Formula & System & Method & Remark & Result \\
\hline
amorphous SiO2 with 4.1 OH per nm² & Si atom (in a molecule with no bond to the surface; bonded to N and 3 C; one of 2 alike) of intact adsorbed SiMe3(NHSiMe3), coverage 0.69 per nm² & r2SCAN ΔSCF on r2SCAN+rVV10 geometries & not checked against measurements; one small patch, and a learned potential made the glass; the surface is metastable, as it has a lower form & core-level Si 2p3/2 binding-energy shift (relative to Si bonded to N and 3 C in gaseous SiMe3(NHSiMe3)) -0.14 eV; initial-state part of the Si 2p3/2 shift (relative to Si bonded to N and 3 C in gaseous SiMe3(NHSiMe3)) 0.49 eV; final-state (screening) part of the Si 2p3/2 shift (relative to Si bonded to N and 3 C in gaseous SiMe3(NHSiMe3)) -0.63 eV \\
bare Ru(0001) slab & Si atom (bonded to H, and to 3 Ru of the surface) of intact adsorbed SiH2, θ = 0.99 nm⁻² & PBEsol ΔSCF on r2SCAN+rVV10 geometries & not checked against measurements; partly dissociated, with a bond stretched by over 18%; at best metastable, as a reacted form is lower & silicon 2p3/2 core-electron binding energy shift (ΔCEBE) from Si bonded to 2 H in gaseous SiH$_{2}$, after addition of the work function of the surface without adsorbate -3.92 eV \\
hydroxylated monoclinic HfO2(-111), with 2.3 terminal OH and 2.3 bridging OH per nm² & Si atom (in C3H9Si; bonded to 3 C, and to O of the surface) of the adsorbed product of the step O-H* + SiMe3(NMe2) → O-SiMe3* + HNMe2, coverage 0.76 per nm² & r2SCAN ΔSCF on r2SCAN+rVV10 geometries & not checked against measurements; the product may have lower forms & Si 2p3/2 BE shift relative to gas-phase TMSDMA (Si bonded to N and 3 C) 0.10 eV; initial-state part of the Si 2p3/2 shift (relative to Si bonded to N and 3 C in gaseous SiMe3(NMe2)) 1.02 eV; final-state (screening) part of the Si 2p3/2 shift (relative to Si bonded to N and 3 C in gaseous SiMe3(NMe2)) -0.92 eV \\
β-Si3N4(0001) with 6.0 NH2 and 6.0 NH per nm² & Si atom (in SiH3; bonded to 3 H, and to N of the surface) of the adsorbed product of the step N-H* + Si2H6 → N-SiH3* + SiH4, coverage 0.67 per nm² & PBEsol ΔSCF on r2SCAN+rVV10 geometries & not checked against measurements; the product may have lower forms & BE(Si 2p3/2) − BE(Si 2p3/2, Si bonded to 3 H and Si in Si$_{2}$H$_{6}$ gas) -1.51 eV \\
amorphous InGaZnO4 with 6.9 OH per nm² & Si atom (in Cl4HOSi2; bonded to O, Cl and Si, and to O of the surface) of the adsorbed product of the step O-Si(SiCl3)Cl2* + H2O → O-Si(SiCl3)Cl(OH)* + HCl (earlier: Si2Cl6 binds at O-H and loses Cl as HCl; SiCl3 = trichlorosilyl), coverage 0.86 per nm² & PBEsol ΔSCF on r2SCAN+rVV10 geometries & not checked against measurements; one small patch, and a learned potential made the glass; the surface is metastable, as it has a lower form; the product may have lower forms & BE(Si 2p3/2) − BE(Si 2p3/2, Si bonded to 3 Cl and Si in Si$_{2}$Cl$_{6}$ gas) -2.48 eV \\
bare Cu(111) & Si atom (bonded to 3 H and N, and to 3 Cu of the surface; one of 2 alike) of intact adsorbed trisilylamine, coverage 1.14 per nm² & PBEsol ΔSCF on r2SCAN+rVV10 geometries & not checked against measurements & ΔBE(Si 2p3/2) vs. Si bonded to 3 H and N in SiH$_{3}$(NSi$_{2}$H$_{6}$)(g) (adsorbate-free surface work function added) -1.39 eV \\